DFT results

We ran r2SCAN ΔSCF on r2SCAN+rVV10 geometries on a surface Cu atom (bonded to 9 Cu, and to Cl of the adsorbate; level with the adsorbate-free surface's top heavy atom; one of 3 alike) beside reacted ClF (split into F (on Cu) and Cl (on Cu)) on bare Cu(111) (coverage 1.14 per nm²) (remark: its lab check passed, but had no case like this; other products may be lower) and found that its Cu 2p3/2 core-electron binding energy (CEBE) from E<sub>F</sub> on a scale anchored to one measured line is 932.58 eV, its XPS chemical shift of Cu 2p3/2 from the substrate component is -0.22 eV, its Cu 2p3/2 initial-state shift vs. the substrate line is -0.32 eV and its relaxation contribution to the Cu 2p3/2 chemical shift with respect to the substrate peak is 0.10 eV.